Calculated properties

methylated amorphous SiO2 with 2.8 × 10¹⁴ Si-CH3/cm² and 1.4 × 10¹⁴ OH/cm² (SiOCH model), reaction O-H* + SiH3(nBu) → O-SiH2(nBu)* + H2 (SiH3(nBu) = butylsilane), cell footprint 1.45 nm², gas pressure set to 10 Pa by transition-state theory on ωB97M-V//r2SCAN+rVV10 (remark: not checked against measurements; one patch of a glass that a learned potential made; the slab may have a lower form) -> log10 of the rate constant of desorption of the gaseous product in s⁻¹ (250 °C) 12.8
amorphous Si3N4 with 4.3 NH2 and 4.3 NH per nm², carrying the product of Ru(chd)(CO)3 → Ru(chd)(CO)2* + CO, reaction Ru(chd)(CO)2* + H2 → Ru(chd)(CO)2(H2) (which leaves the surface), cell footprint 1.16 nm², gas pressure set to 10 Pa by transition-state theory on r2SCAN+rVV10 (remark: not checked against measurements; its edge-sharing tetrahedra may be unusually reactive; one patch of a glass that a learned potential made; the slab has a lower form) -> log10 of the rate constant of desorption of the gaseous product in s⁻¹ (250 °C) 12.4, log10 of the reaction probability per collision (250 °C) -7.9
amorphous Al2O3 surface with an OH density of 7.2 nm⁻², reaction [C4H9O3P]H* + Ru(EtCp)2 → [C4H9O3P]Ru(EtCp)* + EtCpH (Ru(EtCp)2 = bis(ethylcyclopentadienyl)ruthenium) at a full inhibitor layer of butylphosphonic acid (bound by BuPO3H2 + OH* → PC4H10O3* + H2O; 5.4 per nm²), less one molecule per cell,, cell footprint 1.11 nm², gas pressure set to 10 Pa by transition-state theory on r2SCAN+rVV10 (remark: not checked against measurements; one patch of a glass that a learned potential made; the reference layer relaxed to a lower form; the slab has a lower form; with estimated vibrations) -> log10 of the rate constant of desorption of the gaseous product in s⁻¹ (250 °C) 10.8, log10 of the reaction probability per collision (250 °C) -21.3
Ge(100)-(2×1), with one H on each dimer atom, reaction Ge-H* + SiMe3(NMe2) → Ge-SiMe3* + HNMe2 (SiMe3(NMe2) = (dimethylamino)trimethylsilane), 1.28 nm² cell, gas at 10 Pa by transition-state theory on ωB97M-V//r2SCAN+rVV10 (remark: not checked against measurements) -> log10 of the rate constant of desorption of the gaseous product in s⁻¹ (250 °C) 13.0
amorphous Si2N2O substrate exposing 1.7 NH2, 3.4 OH and 3.4 NH sites per square nanometer, reaction O-H* + GeH4 → O-GeH3* + H2, cell footprint 1.18 nm², gas pressure set to 10 Pa by transition-state theory on optB88-vdW//r2SCAN+rVV10 (remark: not checked against measurements; its edge-sharing tetrahedra may be unusually reactive; one patch of a glass that a learned potential made; the slab has a lower form) -> log10 of the rate constant of desorption of the gaseous product in s⁻¹ (250 °C) 12.0